r2SCAN meta-GGA run on InPt₂Hf₂Sb(112) slab (I4̄2d), outermost layer 2 Hf, subsurface 2 Pt, from the bulk band edges finished: IP = 3.70 eV